{"formula": "cadmium nitride (CdN6)", "sg": "C2, monoclinic", "case": "uniaxial strain ∥ [100]: +2.4%, transverse dimensions constant", "xc": "DFT (r2SCAN)", "lowest optical phonon frequency at Γ (imaginary shown as negative) [cm⁻¹]": 49.02, "direction-averaged optical dielectric constant": 3.283, "static refractive index n(0) averaged over directions": 1.812}
{"formula": "Ca2HgP2", "sg": "I4/mmm", "xc": "PET-OMat-S (machine-learned potential)", "elastic stiffness coefficient c44 [GPa]": 3.24, "Poisson's ratio (Hill)": 0.333}
{"formula": "magnesium molybdenum bromide (MgMoBr6)", "sg": "R-3, rhombohedral", "xc": "DFT (PBEsol)", "elastic stiffness coefficient c13 [GPa]": 18.93, "elastic stiffness coefficient c33 [GPa]": 58.67, "elastic stiffness coefficient c44 [GPa]": 20.48, "Poisson's ratio (Hill)": 0.237, "longitudinal acoustic velocity (polycrystalline average) [km/s]": 3.301, "polycrystalline transverse sound velocity [km/s]": 1.938}
{"formula": "SnSiO4", "sg": "Cmmm", "case": "-3% biaxial strain in the (001) plane", "xc": "DFT (r2SCAN)", "volume per atom [Å³ per atom]": 9.5}